Na2AuSb [Cmcm], Sb-site Te (Te_Sb)
functional: HSE06
remark: further charges may be stable
(0/+) charge transition level above the VBM: 0.67 eV
(0/+) charge transition level below the CBM: 0.00 eV

C [Fd-3m], Al on C's site next to Ge on C's site
functional: HSE06
(0/+) charge transition level above the VBM: 2.52 eV
(0/+) charge transition level below the CBM: 2.79 eV
(−/0) charge transition level above the VBM: 3.08 eV
(−/0) charge transition level below the CBM: 2.23 eV

SnSi2O6 [C2/c], (100) slab, top layer O, then Sn, from the bulk band edges
functional: r2SCAN
CBM depth below vacuum: 4.5 eV

VW2Mo5 [I4/mmm], (100) surface, ending in VW2Mo over 4 Mo
functional: r2SCAN
work function: 3.9 eV